Simulation summary

Q: What does r2SCAN give for monoclinic Ni₅V (space group C2/m, #12) (keeping the NbNi₅ lattice)?
A: The mean nearest-neighbour distance is 2.505 Å and the avg. NN distance at the V site (12 neighbors) is 2.531 Å.

Task: estimate the PBEsol result for CuPN2 (space group I-42d).
Answer: energy at which optical absorption first reaches 10 per micrometre 3.074 eV, R at 589 nm 23.20 %, refractive index n (λ = 589 nm) 2.859, extinction coefficient k at 589 nm 0.011, refractive index n (λ = 193 nm) 2.265 and extinction coefficient k at 193 nm 0.879

Task: estimate the TASK result for rhombohedral LaNi₂O₆Ta (space group R3, #146).
Answer: average electron effective mass 3.52 m0

Q: What does BLYP give for Pb7S6Te (space group R-3m) (remark: doubtful: it includes the strain energy of another functional's geometry)?
A: The heat of formation is -0.55 eV/atom.

Q: What does PBEsol give for orthorhombic ordered GeS₀.₂Te₀.₈ (space group Imm2, #44)?
A: The calculated Eg^dir is 0.372 eV.

Task: estimate the PBEsol result for rhombohedral BeHg₃S₄ (space group R3m, #160).
Answer: atomic volume 22.5 Å³ per atom

Q: What does HSE06 give for Ga2Al4Sb3As3 (space group Cm) (remark: doubtful: it includes the strain energy of another functional's geometry)?
A: The heat of formation is -0.38 eV/atom.

Task: estimate the BEEF-vdW result for orthorhombic SeSn₂Te₂ (space group Cmc2₁, #36) (ε_[100] = -2.25%, uniaxial).
Answer: electronic DOS in a window of about ±0.2 eV centered on the Fermi energy 0.474 states/eV per atom